Relaxed structures from a DFT study of these cases, among others:
- the reaction HCl(g) → HCl(surface, split or whole) on β-Si3N4(0001) with 6.0 OH and 6.0 NH per nm², after adsorbing 0.7 HCl per nm²
- the removal of one surface atom as NH3(g) on β-Si3N4(0001) with 6.0 OH and 6.0 NH per nm², after adsorbing 0.7 HCl per nm²
- the reaction HCl(g) → HCl(surface, split or whole) on β-Si3N4(0001) with 6.0 OH and 6.0 NH per nm², after adsorbing 1.3 HCl per nm²
- the removal of one surface atom as NH3(g) on β-Si3N4(0001) with 6.0 OH and 6.0 NH per nm², after adsorbing 1.3 HCl per nm²
- the reaction HCl(g) → HCl(surface, split or whole) on β-Si3N4(0001) with 6.0 OH and 6.0 NH per nm², after adsorbing 2.7 HCl per nm²
- the removal of one surface atom as SiCl4(g) on β-Si3N4(0001) with 6.0 OH and 6.0 NH per nm², after adsorbing 2.7 HCl per nm²
- the removal of one surface atom as NH3(g) on β-Si3N4(0001) with 6.0 OH and 6.0 NH per nm², after adsorbing 2.7 HCl per nm²
- the reaction HCl(g) → HCl(surface, split or whole) on β-Si3N4(0001) with 6.0 OH and 6.0 NH per nm², after adsorbing 4.0 HCl per nm²

They can include metastable forms and reference structures, such as a clean host or a free molecule. Learned potentials proposed many of the starting structures, and made any amorphous part.

The surface at one coverage (Cl6H42N60O9Si45), relaxed in r2SCAN+rVV10 with the first 60 atoms held:
162
Lattice="13.1581 0 0 -6.5791 11.3953 0 0 0 28" pbc="T T F"
H 10.907 0.976 2
H 6.859 1.361 2
H 1.971 1.461 2
H 4.328 4.775 2
H 0.28 5.159 2
H 8.55 5.26 2
H -2.251 8.573 2
H 6.859 8.958 2
H 1.971 9.058 2
H 4.546 1.866 2.36
H -0.657 2.727 2.36
H 9.269 3.005 2.359
H -2.033 5.664 2.36
H 5.922 6.525 2.36
H 2.689 6.803 2.359
H 4.546 9.463 2.36
H -0.657 10.323 2.36
H -3.89 10.602 2.359
N 8.772 0 3.197
Si 10.487 0.212 3.197
Si 7.731 1.379 3.197
Si 1.52 2.207 3.197
N -0.203 2.392 3.197
N 4.609 2.426 3.197
N 8.752 2.779 3.197
N 2.193 3.798 3.197
Si 3.908 4.011 3.197
Si 1.152 5.177 3.197
Si 8.099 6.006 3.197
N -1.97 6.225 3.197
N 6.376 6.191 3.197
N 2.173 6.577 3.197
N -4.386 7.597 3.197
Si -2.672 7.809 3.197
Si 7.731 8.975 3.197
Si 1.52 9.804 3.197
N -0.203 9.989 3.197
N 4.609 10.023 3.197
N -4.406 10.375 3.197
N 4.386 0 4.649
N 10.985 1.02 4.649
N 1.97 1.372 4.649
N 6.783 1.406 4.649
Si 5.059 1.591 4.649
Si -1.152 2.42 4.649
Si 9.251 3.586 4.649
N -2.193 3.799 4.649
N 4.406 4.818 4.649
N 0.203 5.205 4.649
N 8.549 5.171 4.649
Si -1.52 5.389 4.649
Si 5.427 6.218 4.649
Si 2.672 7.384 4.649
N 4.386 7.597 4.649
N -2.173 8.617 4.649
N 1.97 8.969 4.649
N 6.782 9.003 4.649
Si 5.059 9.188 4.649
Si -1.152 10.017 4.649
Si -3.908 11.183 4.649
N 8.764 0.011 6.096
Si 10.482 0.199 6.098
Si 7.732 1.395 6.1
Si 1.518 2.22 6.095
N -0.219 2.391 6.111
N 4.617 2.417 6.1
N 8.749 2.801 6.103
N 2.198 3.808 6.115
Si 3.91 4.006 6.105
Si 1.159 5.185 6.104
Si 8.087 6.004 6.096
N -1.947 6.217 6.102
N 6.365 6.188 6.097
N 2.181 6.588 6.098
Si -2.664 7.795 6.099
Si 7.74 8.975 6.093
Si 1.513 9.811 6.097
N -0.217 9.977 6.102
N 4.626 10.018 6.098
N -4.378 10.355 6.086
N 8.775 7.589 6.154
N 2.082 1.35 7.433
N 6.775 1.426 7.549
Si 5.065 1.537 7.514
Si -1.219 2.405 7.527
N 8.562 5.198 7.545
N 1.991 9 7.53
N 6.799 8.983 7.543
Si -3.893 11.164 7.543
N 10.956 1.006 7.56
Si 9.239 3.601 7.571
N 10.956 3.807 7.627
N 4.43 4.803 7.563
N 0.223 5.153 7.558
Si -1.486 5.383 7.563
Si 5.427 6.223 7.562
Si 2.664 7.419 7.552
N 4.392 7.6 7.642
N -2.2 8.609 7.55
Si 5.07 9.188 7.565
Si -1.135 9.978 7.581
N -2.175 11.361 7.658
H 1.841 1.78 8.316
N 8.717 2.735 8.939
N 6.443 6.198 8.938
N -1.978 6.265 8.94
N 2.136 6.555 8.91
N 4.59 10.07 8.944
N -4.462 10.381 8.943
Si 10.431 0.206 9.021
Si 7.725 1.351 9.012
N 4.563 2.417 9.025
Si 1.149 5.182 9.033
Si 8.109 5.938 9.02
Si -2.578 7.839 9.034
Si 7.668 9.051 9.02
Si 1.554 9.786 9.021
N -0.141 9.93 8.957
Si 3.93 4.121 9.057
N 2.165 11.388 9.053
N 2.27 3.896 9.203
Cl -0.161 2.314 9.274
N -4.38 7.619 9.261
H 3.864 1.851 9.549
H 5.398 2.286 9.645
H 4.396 9.467 9.738
H 9.203 2.998 9.79
H 2.021 3.106 9.792
H -2.042 5.701 9.782
H 6 6.574 9.77
H 2.474 6.963 9.775
H -0.604 10.25 9.802
H -4.028 10.701 9.807
O 6.698 1.372 10.279
H -4.378 7.621 10.294
O 2.15 9 10.309
O 10.799 0.959 10.42
O 4.463 4.813 10.425
O 0.276 5.165 10.412
O 8.691 5.257 10.356
O -2.269 8.642 10.392
O 6.821 8.917 10.388
H 0.083 6.05 10.842
H 6.589 9.754 10.85
H 5.309 4.519 10.881
H 8.072 4.73 10.936
H -1.481 8.372 10.936
H 1.495 8.585 10.927
H 6.832 2.052 10.995
Cl 2.534 1.338 11.25
H 0.677 0.429 11.499
O 6.411 11.319 11.593
H 1.413 4.626 11.726
Si 11.587 0.709 11.804
H 3.092 4.648 11.803
Cl 6.722 3.778 11.997
Cl 0.078 7.628 11.986
H 2.279 3.257 12.204
N 2.24 4.296 12.269
Cl -1.256 2.522 12.671
Cl 3.854 10.938 12.987
H 2.188 4.611 13.232

The surface at one coverage (Cl8H44N60O9Si45), relaxed in r2SCAN+rVV10 with the first 60 atoms held:
166
Lattice="13.1581 0 0 -6.5791 11.3953 0 0 0 28" pbc="T T F"
H 10.907 0.976 2
H 6.859 1.361 2
H 1.971 1.461 2
H 4.328 4.775 2
H 0.28 5.159 2
H 8.55 5.26 2
H -2.251 8.573 2
H 6.859 8.958 2
H 1.971 9.058 2
H 4.546 1.866 2.36
H -0.657 2.727 2.36
H 9.269 3.005 2.359
H -2.033 5.664 2.36
H 5.922 6.525 2.36
H 2.689 6.803 2.359
H 4.546 9.463 2.36
H -0.657 10.323 2.36
H -3.89 10.602 2.359
N 8.772 0 3.197
Si 10.487 0.212 3.197
Si 7.731 1.379 3.197
Si 1.52 2.207 3.197
N -0.203 2.392 3.197
N 4.609 2.426 3.197
N 8.752 2.779 3.197
N 2.193 3.798 3.197
Si 3.908 4.011 3.197
Si 1.152 5.177 3.197
Si 8.099 6.006 3.197
N -1.97 6.225 3.197
N 6.376 6.191 3.197
N 2.173 6.577 3.197
N -4.386 7.597 3.197
Si -2.672 7.809 3.197
Si 7.731 8.975 3.197
Si 1.52 9.804 3.197
N -0.203 9.989 3.197
N 4.609 10.023 3.197
N -4.406 10.375 3.197
N 4.386 0 4.649
N 10.985 1.02 4.649
N 1.97 1.372 4.649
N 6.783 1.406 4.649
Si 5.059 1.591 4.649
Si -1.152 2.42 4.649
Si 9.251 3.586 4.649
N -2.193 3.799 4.649
N 4.406 4.818 4.649
N 0.203 5.205 4.649
N 8.549 5.171 4.649
Si -1.52 5.389 4.649
Si 5.427 6.218 4.649
Si 2.672 7.384 4.649
N 4.386 7.597 4.649
N -2.173 8.617 4.649
N 1.97 8.969 4.649
N 6.782 9.003 4.649
Si 5.059 9.188 4.649
Si -1.152 10.017 4.649
Si -3.908 11.183 4.649
N 8.771 0.01 6.107
Si 10.487 0.191 6.091
Si 7.739 1.395 6.098
Si 1.524 2.215 6.085
N -0.211 2.392 6.1
N 4.62 2.417 6.105
N 8.771 2.79 6.103
N 2.2 3.802 6.138
Si 3.915 4.007 6.101
Si 1.158 5.187 6.102
Si 8.092 6.004 6.101
N -1.942 6.22 6.102
N 6.359 6.178 6.104
N 2.171 6.594 6.105
N 8.772 7.591 6.098
Si -2.67 7.802 6.101
Si 7.732 8.97 6.099
Si 1.51 9.812 6.099
N -0.217 9.995 6.105
N 4.621 10.012 6.099
N -4.409 10.376 6.09
N 10.983 1.005 7.549
N 2.041 1.355 7.455
N 6.782 1.405 7.548
Si 5.077 1.528 7.515
Si -1.218 2.413 7.492
N 8.587 5.195 7.538
N -2.213 8.626 7.542
N 1.998 9.013 7.538
N 6.784 8.97 7.542
Si 9.247 3.61 7.569
N 4.385 4.813 7.563
N 0.226 5.136 7.557
Si -1.494 5.41 7.578
Si 5.428 6.223 7.578
Si 2.655 7.426 7.563
Si 5.072 9.181 7.569
Si -1.149 9.98 7.584
Si -3.917 11.155 7.559
N -2.175 3.808 7.663
N 4.376 7.596 7.653
N -2.196 11.371 7.666
H 2.245 1.967 8.238
N 8.734 2.729 8.92
H 0.747 2.804 8.894
N 6.447 6.167 8.931
N -1.984 6.307 8.933
N 2.099 6.579 8.94
N 4.581 10.079 8.942
N -4.516 10.367 8.941
Si 10.437 0.221 9.004
Si 7.737 1.366 9.013
N -0.156 2.3 8.983
N 4.573 2.437 9.015
Si 3.88 4.114 9.034
Si 1.115 5.214 9.041
Si 8.138 6.004 9.008
Si -2.705 7.847 9.012
Si 7.709 8.946 9.015
Si 1.541 9.793 9.03
N -0.143 9.957 8.957
N 8.753 0.003 9.109
N 8.758 7.598 9.11
H 0.094 1.334 9.207
N 2.196 3.839 9.243
H 3.927 1.844 9.584
H 5.421 2.412 9.628
H 4.382 9.477 9.736
H -0.636 2.709 9.789
H 8.907 3.219 9.794
H -2.006 5.758 9.785
H 5.954 6.142 9.818
H 2.559 6.887 9.791
H -0.678 9.854 9.819
H -4.036 10.651 9.793
H 2.077 3.436 10.181
O 10.976 1.067 10.301
O 6.768 1.587 10.309
O 4.512 4.841 10.331
O 0.105 5.013 10.291
O 8.663 5.116 10.277
O -2.229 8.777 10.263
O 2.128 9.031 10.335
O 6.795 8.944 10.382
H 6.619 9.825 10.778
H 6.523 0.875 10.927
H 1.548 8.507 10.925
H 0.117 5.712 10.986
H 8.474 5.506 11.143
Cl 2.677 1.237 11.222
H 3.994 4.85 11.161
H -2.442 8.448 11.151
H 6.84 7.797 11.515
O 6.491 11.393 11.495
H 0.794 0.436 11.571
Si 11.673 0.789 11.736
H 4.312 0.265 12.003
Cl 0.583 7.231 12.287
Cl 6.814 6.787 12.391
Cl -1.146 11.064 12.398
Cl -1.122 2.607 12.548
H 1.84 5.786 12.679
H -1.348 7.006 12.693
Cl 2.635 4.71 12.826
Cl -2.678 6.915 12.789
Cl 3.881 11.042 12.866

The surface at one coverage (Cl8H44N60O9Si45), relaxed in r2SCAN+rVV10 with the first 60 atoms held:
166
Lattice="13.1581 0 0 -6.5791 11.3953 0 0 0 28" pbc="T T F"
H 10.907 0.976 2
H 6.859 1.361 2
H 1.971 1.461 2
H 4.328 4.775 2
H 0.28 5.159 2
H 8.55 5.26 2
H -2.251 8.573 2
H 6.859 8.958 2
H 1.971 9.058 2
H 4.546 1.866 2.36
H -0.657 2.727 2.36
H 9.269 3.005 2.359
H -2.033 5.664 2.36
H 5.922 6.525 2.36
H 2.689 6.803 2.359
H 4.546 9.463 2.36
H -0.657 10.323 2.36
H -3.89 10.602 2.359
N 8.772 0 3.197
Si 10.487 0.212 3.197
Si 7.731 1.379 3.197
Si 1.52 2.207 3.197
N -0.203 2.392 3.197
N 4.609 2.426 3.197
N 8.752 2.779 3.197
N 2.193 3.798 3.197
Si 3.908 4.011 3.197
Si 1.152 5.177 3.197
Si 8.099 6.006 3.197
N -1.97 6.225 3.197
N 6.376 6.191 3.197
N 2.173 6.577 3.197
N -4.386 7.597 3.197
Si -2.672 7.809 3.197
Si 7.731 8.975 3.197
Si 1.52 9.804 3.197
N -0.203 9.989 3.197
N 4.609 10.023 3.197
N -4.406 10.375 3.197
N 4.386 0 4.649
N 10.985 1.02 4.649
N 1.97 1.372 4.649
N 6.783 1.406 4.649
Si 5.059 1.591 4.649
Si -1.152 2.42 4.649
Si 9.251 3.586 4.649
N -2.193 3.799 4.649
N 4.406 4.818 4.649
N 0.203 5.205 4.649
N 8.549 5.171 4.649
Si -1.52 5.389 4.649
Si 5.427 6.218 4.649
Si 2.672 7.384 4.649
N 4.386 7.597 4.649
N -2.173 8.617 4.649
N 1.97 8.969 4.649
N 6.782 9.003 4.649
Si 5.059 9.188 4.649
Si -1.152 10.017 4.649
Si -3.908 11.183 4.649
N 8.764 0.011 6.096
Si 10.482 0.199 6.098
Si 7.733 1.395 6.099
Si 1.518 2.22 6.095
N -0.219 2.393 6.111
N 4.617 2.417 6.099
N 8.751 2.801 6.104
N 2.198 3.808 6.115
Si 3.909 4.006 6.105
Si 1.16 5.186 6.105
Si 8.086 6.005 6.095
N -1.949 6.215 6.103
N 6.364 6.188 6.097
N 2.182 6.589 6.097
Si -2.664 7.794 6.098
Si 7.74 8.976 6.093
Si 1.513 9.811 6.096
N -0.217 9.98 6.102
N 4.623 10.017 6.098
N -4.38 10.357 6.086
N 8.775 7.589 6.153
N 2.086 1.353 7.432
Si 5.063 1.535 7.514
Si -1.216 2.405 7.529
N 8.564 5.198 7.543
N -2.198 8.608 7.547
N 1.989 8.999 7.528
N 6.797 8.981 7.539
Si -3.894 11.166 7.544
N 10.956 1.008 7.56
N 6.775 1.427 7.55
Si 9.241 3.602 7.57
N -2.2 3.809 7.631
N 4.427 4.799 7.56
N 0.227 5.16 7.561
Si -1.483 5.385 7.566
Si 5.424 6.218 7.562
Si 2.665 7.418 7.553
N 4.391 7.597 7.642
Si 5.07 9.185 7.563
Si -1.134 9.978 7.58
N -2.174 11.359 7.657
H 1.883 1.81 8.312
N 8.716 2.738 8.942
N 6.444 6.2 8.934
N -1.977 6.27 8.943
N 2.141 6.555 8.912
N 4.591 10.068 8.941
N -4.465 10.38 8.94
Si 10.436 0.204 9.02
Si 7.73 1.35 9.007
N 4.562 2.411 9.024
Si 1.159 5.178 9.035
Si 8.107 5.942 9.015
Si -2.585 7.843 9.028
Si 7.664 9.053 9.017
Si 1.557 9.786 9.018
N -0.14 9.926 8.959
N 2.168 11.388 9.05
Si 3.933 4.116 9.06
N 2.272 3.889 9.208
Cl -0.156 2.313 9.273
N -4.382 7.62 9.254
H 3.861 1.846 9.549
H 5.393 2.284 9.645
H 4.404 9.467 9.74
H 9.231 2.976 9.783
H 2.04 3.132 9.848
H -2.067 5.698 9.778
H 5.995 6.561 9.769
H 2.576 6.877 9.77
H -0.598 10.274 9.795
H -4.052 10.72 9.808
O 6.696 1.358 10.273
H -4.382 7.625 10.287
O 2.168 9.01 10.305
O 10.801 0.96 10.417
O 4.492 4.821 10.396
O 0.276 5.166 10.41
O 8.698 5.266 10.352
O -2.291 8.658 10.384
O 6.819 8.91 10.384
H 0.076 6.045 10.822
H 5.315 4.524 10.853
H 8.096 4.746 10.943
H -1.518 8.401 10.942
H 1.54 8.593 10.934
H 6.589 9.741 10.856
H 6.854 1.979 11.023
Cl 2.544 1.312 11.225
H 0.676 0.418 11.485
O 6.41 11.308 11.584
Si 11.583 0.689 11.804
H 1.332 4.527 11.779
Cl 0.042 7.667 12.031
Cl 6.778 3.76 12.07
H 2.107 3.147 12.344
N 1.884 4.135 12.565
Cl -1.273 2.489 12.699
H 2.757 4.663 12.697
Cl 3.847 10.895 12.956
H 5.471 4.898 13.182
H 1.315 4.222 13.414
Cl 4.559 5.675 13.747
H -0.155 6.45 13.657
Cl -0.215 5.541 14.623
